Calculated properties

* CaP in P-6m2: optB86b-vdW volume 23.7 Å³/atom
* N2O in Pnma, at 4 GPa: DFT-LDA (remark: without LO-TO splitting) top optical phonon 2313 cm-1